When a defect pair of substitutional F on the O site and substitutional F on the O site (FO–FO) in theta-Al$_{2}$O$_{3}$ (charge +1, spin 1/2, on the O site with 3 Al at a mean 1.83 Å and the O site with 3 Al at a mean 1.79 Å, about C1 symmetry, nucleus: O with 4 Al at 1.79 to 2.00 Å, 3.27 Å from the atom with the most spin) is calculated with HSE06 hybrid DFT (remark: this charge is never the stable one), the p contribution to the site's PAW-sphere spin magnetisation is 0.023 electrons.